[PBEsol on HSE06 geometries] monoclinic HfO2 (P21/c), W on Hf's site, charge -2, spin 1, about C1 symmetry, nucleus: O with 2 Hf at 2.01 to 2.04 Å and 1 W at 2.05 Å, 2.05 Å from the atom with the most spin (remark: this charge is never the stable one): ¹⁷O Fermi contact term = -2.07 MHz, electron–nuclear dipolar coupling constant T for ¹⁷O (A∥ = A_iso + 2T) = 3.76 MHz, ¹⁷O quadrupole coupling constant = 1.64 MHz, net unpaired spin inside the atomic Voronoi polyhedron = 0.108 electrons
[rev-vdW-DF2//r2SCAN+rVV10] β-Si₃N₄(0001) with 6.0 OH/nm² and 6.0 NH/nm², reaction MoO2Br2 → MoO2Br2(HO)* (in which the surface's Si-O bond parts, with what it took from the surface in brackets), cell footprint 1.50 nm² (remark: r2SCAN+rVV10 missed its lab check on barriers; the slab has a lower form): activation energy Ea referenced to the adsorbed state = 1.54 eV, apparent activation energy relative to the separated reactants = 0.89 eV
[B2GP-PLYP-D3(BJ)//ωB97X-D3(BJ)] gaseous SiMe2(CF3), name: dimethyl(trifluoromethyl)silicon (remark: not checked against measurements): first vertical ionization energy = 8.34 eV, adiabatic ionization potential = 7.24 eV, electron affinity (vertical) = 0.95 eV, anion vertical detachment energy = 2.26 eV
[PBEsol ΔSCF on r2SCAN geometries] amorphous Al2O3 between TaN(001) electrodes with 4.8 more O per nm², Ta atom (bonded to 1 O at 1.85 Å and 5 N at 2.06 to 2.31 Å; in the electrode's outer plane) in a stack (remark: atoms' shifts narrowly missed their lab check; one small model of the interface; the stack has a lower, rebuilt form): ΔEB(Ta 4f) relative to TaF₅ vapor (solid referred to the Fermi level, vapor to the vacuum level) = -10.67 eV, Ta 4f binding energy shift relative to the average peak position in the electrode interior = 0.61 eV, initial-state component of the tantalum 4f chemical shift from the mean peak position inside the electrode = 0.41 eV, total minus initial-state Ta 4f core-level shift, both referenced to the mean line inside the electrode = 0.20 eV
[ωB97M-V/SMD//B3LYP-D4] the second transition state in the aqueous cleavage of the Ti-N bond of Ti(NH2)3-NHTi(NH2)3 (a cluster model of a nitrogen-rich nitride of Ti) by HF with H3O⁺, 3 further explicit waters, etchant at 1 mol/L, its parts already together, a path on which the metal first binds the new group; at this point: 2 H transfers: Ti(central)–N(leaving) Wiberg index = 0.46, IAO atomic charge at the Ti centre = 1.39 e, IAO charge on the leaving N = -0.89 e
[r2SCAN] amorphous mixed oxide of indium, gallium and zinc in the atomic proportions 1:3:6, O atom (bonded to 2 Ga and 2 Zn; to 2 Ga and 1 Zn without the defect; 3.69 Å from the defect) at interstitial H (charge -1; as a hydroxyl; nearest metals Zn at 2.4 Å, Zn at 2.5 Å, Zn at 2.6 Å, Ga at 2.6 Å and Zn at 3.0 Å) (remark: such values missed their lab check; a learned potential made the glass; metals trap two of the electrons, and in HSE06 such forms are almost never as stable as charge +1; includes a lasting rearrangement of the glass): C_Q(¹⁷O) = 5.11 MHz, EFG asymmetry parameter η = 0.47
[LAK on r2SCAN geometries] P6₃mc phase of GaN with 2.08% of its gallium atoms replaced by silicon (9.2×10²⁰ cm⁻³), periodic dopants in charge state q = 0, undoped lattice parameters from r2SCAN, w/o SOC (remark: the same calculation in HSE06 missed its lab check): computed doped-minus-undoped band gap difference using the host-like band edges = -0.008 eV
[rev-vdW-DF2//r2SCAN+rVV10] 2×1-reconstructed Si(001), otherwise H-terminated, reaction PH2* + H* → PH* + H2(g) (elimination from an adsorbed fragment; the group's H leaves with the other site's H, and its P atom bonds to that site) at the two atoms of one dimer (Si-PH2 and Si-H), cell cross-section 2.36 nm² parallel to the surface (remark: not checked against measurements): reaction energy including product desorption = 1.07 eV, reaction energy to the adsorbed products, before desorption = 1.00 eV, E_des of the gaseous product = 0.07 eV
[r2SCAN ΔSCF on r2SCAN+rVV10 geometries] amorphous SiO₂ with 4.1 OH groups/nm², C atom (in C4H12N2Sn; bonded to 3 H and N; one of 4 alike) of the adsorbed product of the step O-H* + O-Sn(NMe2)3* → (O)2Sn(NMe2)2* + HNMe2 (earlier: Sn(NMe2)4 binds at O-H and loses NMe2 as HNMe2), areal coverage of 0.69 per square nanometer (remark: its lab check passed, but had no case like this; one small patch, and a learned potential made the glass; the surface is metastable, as it has a lower form; the product may have lower forms): EB(C 1s) (adsorbate-free surface E_vac = 0, calibrated to one experimental line) = 291.64 eV
[PBEsol] Ca3Ni4Ga4 (I-43m), r2SCAN structure: vF (Fermi-surface average) = 3.81 ×10⁵ m/s
[r2SCAN+rVV10] amorphous SiCN:H with a hydrogen content of 39 at.% (simulation cell Si₃₆N₂₂C₂₈H₅₄), reaction Si-C + HCl → Si-Cl + H-C of one molecule with one Si-C bond, at one 1.89 Å bond picked for a low transition state and for a low product, with the attacked Si bonded to 1 H, 1 N and 2 C, and the leaving C to 1 H and 3 Si at angles of 90°, 110° and 146° to the bond (remark: barely checked against measurements; the glass is a bond-switching model; probably about 0.2 eV too low, to judge by coupled cluster on molecules; the highest of 2 saddles): barrier height ΔE‡ relative to the infinitely separated molecule and glass = 0.38 eV, reaction barrier measured from the molecule's most stable state beside the bond = 0.83 eV
[LC-ωPBE-D3(BJ)/SMD//B3LYP-D4] the aqueous cleavage of the Ge-O bond of Ge(OH)2F-OGe(OH)3 (a cluster model of GeO2) by F⁻, 3 further explicit waters, etchant at 1 mol/L, associative path (remark: this method missed its lab check; the change with temperature is unreliable): log₁₀(k_TST/s⁻¹) per bond (80 °C, [etchant] = 1 M) = 5.2
[HSE06] hexagonal BN, Ag in an interstitial position (Agᵢ), atoms exchanged with reservoirs of the pure elements (remark: a lower state may be missing; not checked against measurements): formation energy ΔEf with the Fermi level at the center of the bandgap = 4.06 eV, thermodynamically stable charge state at EF = E_VBM + Eg/2 = 1 e, formation energy E_f of the defect with charge +1 for a Fermi level at the top of the valence band = 1.30 eV, formation energy E_f of the defect with charge 0 for a Fermi level at the top of the valence band = 5.54 eV, formation energy E_f of the defect with charge -1 for a Fermi level at the top of the valence band = 9.87 eV
[PBE0-D3(BJ)//ωB97X-D3(BJ)] Cl⁻ + WOCl₂⁺ ion-pair channel of gas-phase WOCl₃ under electron impact (remark: not checked against measurements): reaction threshold energy from thermochemistry at 0 K = 8.97 eV
[r2SCAN+rVV10//rev-vdW-DF2] the reaction IrO(hfac)* → Ir(hfac)* + O* on Ir(111), hfac: hexafluoroacetylacetonate (remark: this method puts whole depositions too far uphill): ΔE_rxn (species adsorbed separately) = 0.26 eV
[HSE06] diamond-cubic Ge (Fd-3m), interstitial Mn (remark: a lower state may be missing; a further charge may be stable; this method missed its lab check): maximum stable charge state, q_max = 2 e, lowest stable charge state = 0.00 e
[r2SCAN] cubic zinc-blende Al₀.₇₅Sc₀.₂₅N with Si substituted on 12.5% of the cation sites and 4.17% of the cation sites left vacant for charge compensation, 0 GPa, Al₂₈Sc₁₂Si₆N₄₈ quasirandom supercell, single configuration (remark: not checked against measurements): a-axis length = 4.476 Å
[r2SCAN+rVV10] shorted capacitor of wurtzite Al0.67Sc0.33N (0001) on Pt(111) and under Ti-ended TiN(111), 8 cation planes thick, ordered alloy with zigzag chains of the rarer cation, fcc Pt and rock-salt TiN strained to fit the film, abrupt single-domain model, polarized away from the top interface, at the interface that the polarization points away from (remark: not checked against measurements; the top electrode is strained by up to 5.6%): 2D density of N(film)···Ti(electrode) close contacts = 25.3 per nm², shortest distance from a film nitrogen atom to an electrode titanium atom = 2.20 Å, average length of interfacial contacts between N atoms of the film and Ti atoms of the electrode = 2.30 Å, 2D density of Al(film)···Ti(electrode) close contacts = 14.5 per nm², shortest distance from a film aluminum atom to an electrode titanium atom = 2.64 Å, average length of interfacial contacts between Al atoms of the film and Ti atoms of the electrode = 2.87 Å
[RPBE//r2SCAN+rVV10] Mo(110) with 3.6×10¹⁴ cm⁻² Br adsorbed on the terrace, etch step *MoBr3 + *Br → MoBr4(g) (the Mo is an adatom, and takes Br from the terrace), simulation cell with a 1.12 nm² cross-section parallel to the surface (remark: not checked against measurements; the initial surface has a lower form): reaction energy to the adsorbed products, before desorption = -0.17 eV
[ωB97M-V/SMD//B3LYP-D4] aqueous cleavage of the Si-F bond of Si(OSiH3)3-F (a cluster model of fluorinated SiO2) by water, associative pathway in pure water, 3 extra explicit H2O (remark: this method missed its lab check): contribution of the gas-phase electronic energy to Δ‡G at T = 25 °C = 78.2 kJ mol⁻¹, continuum solvation term of the activation Gibbs energy ΔG‡ at 25 °C = -72.4 kJ mol⁻¹, ΔZPE‡ at 25 °C = 4.7 kJ mol⁻¹, ΔH_therm contribution to ΔG‡(25 °C) = -6.4 kJ mol⁻¹, entropic contribution (−TΔS‡) to the Gibbs free energy of activation at 25 °C = 62.1 kJ mol⁻¹
[r2SCAN-D4//ωB97X-D3(BJ)] Mn⁺ production in the gas phase through e⁻ + MnO → Mn⁺ + O + 2e⁻ (remark: not checked against measurements): reaction threshold energy from thermochemistry at 0 K = 11.78 eV
[LDA] Li-Zr co-doped wurtzite GaN with 4.17% Li and 8.33% Zr on the cation sites, 0 GPa, Ga₄₂Zr₄Li₂N₄₈ quasirandom supercell, single configuration (remark: not checked against measurements): basal-plane static dielectric constant at fixed strain = 10.50, εzz (static, z ∥ c) at constant strain = 12.17
[ωB97M-V//ωB97X-D3(BJ)] gaseous InCl2(NMe3), name: dichloro(trimethylamine)indium: cation relaxation energy (E_relaxed − E_neutral geometry) = -1.06 eV, energy of the optimised anion relative to the vertically formed anion = -0.82 eV
[r2SCAN ΔSCF on r2SCAN+rVV10 geometries] amorphous Al₂O₃ with 7.2 OH groups/nm², surface Al atom (bonded to 4 O, and to C of the adsorbate; 1.4 Å below the adsorbate-free surface's top heavy atom) beside reacted C2H2 (turned into C2H3O (with OH from the slab, on Al)), areal coverage of 0.90 per square nanometer (remark: one small patch, and a learned potential made the glass; the surface is metastable, as it has a lower form; other products may be lower): Al 2p3/2 BE shift from the substrate signal = -0.10 eV, initial-state Al 2p3/2 chemical shift referenced to the substrate signal = -0.23 eV, Al 2p3/2 XPS shift due to final-state effects, measured from the substrate's own peak = 0.13 eV
[r2SCAN] amorphous In-Ga-Zn oxide (In:Ga:Zn = 1:1:2), In atom (bonded to 5 O at 2.05 to 2.20 Å), defect-free, quenched sample 1 (remark: such values missed their lab check, which had only other elements; a learned potential made the glass): ¹¹⁵In nuclear quadrupole coupling constant (C_Q) = 102 MHz, EFG asymmetry parameter η = 0.49
[r2SCAN] RhSi (Pnma, no. 62), V_Rh–O complex, oxygen with 3 Si in its first coordination shell (remark: rough, from a coarse k-mesh): relaxation volume = 0.0 Å³
[rev-vdW-DF2] an adlayer of acac on Ni/Si-terminated NiSi(111), 1.16 nm² cell, acac: acetylacetonate (remark: not checked against measurements; a wider cell binds a lone adsorbate more strongly): average formation energy per adsorbate at a coverage of 0.9 nm⁻², relative to gas-phase CH₄, H₂O and H₂ = 3.29 eV
[DLPNO-CCSD(T)/CBS//B3LYP-D4 plus ωB97M-V/SMD solvation] aqueous oxidation of the Si-Si bond of SiH3-SiH3 (a cluster model of silicon) by H2O2 with HF, one-step oxidation by 1 molar preassociated etchant with 3 added explicit waters (remark: this method missed its lab check; the change with temperature is unreliable): log10(k_Eyring/s⁻¹) per bond at 80 °C with 1 mol/L pre-associated etchant = -8.3
[PBEsol (partly with r2SCAN force constants) + T-matrix and Boltzmann transport] wurtzite AlN (P63mc), Mn on Al's site, charge +2, 2 unpaired electrons, no free-carrier scattering, averaged over directions (remark: the same calculation in r2SCAN missed its lab check on dopants that give free carriers; the defect's scattering is probably a little low; leaves out scattering by the defect's spin or reorientation): defect density required to reduce the lattice thermal conductivity by 10% at 300 K = 9.4e+18 cm⁻³, defect density required to reduce the lattice thermal conductivity by 50% at 300 K = 1.3e+20 cm⁻³
[harmonic transition-state theory on rev-vdW-DF2] cyclo[CCHCHCHCH](a) → cyclo[CCCHCHCH](a) + H(a) step on a TaSi₂(10-12) slab with Si termination (remark: this method missed its lab check on barriers): log10 of the forward rate constant in s⁻¹ at 200 °C = 4.9, log10 of the forward rate constant in s⁻¹ at 300 °C = 6.4, log10 of the forward rate constant in s⁻¹ at 400 °C = 7.4
[HSE06 at r2SCAN's lattice] HfSiO4 (I41/amd), Al on Si's site next to interstitial H, charge 0, C1 symmetry, local vibrational mode: the highest of 4, mainly a stretch of O-H (remark: rough, as the stretch pulls hard on its neighbours): harmonic wavenumber ν̃ = 3459 cm-1
[LAK + Boltzmann transport with a constant mean free path] monoclinic WP₂, r2SCAN-relaxed structure, b < c < a (remark: the same calculation in r2SCAN missed its lab check; a component's sign depends on the scattering that is assumed; so anisotropic that a polycrystal's value can lie far from the mean): directional mean of the ordinary Hall coefficient for ωcτ ≪ 1 at 295 K (RH < 0 for electrons) = -3.06 ×10⁻¹⁰ m³/C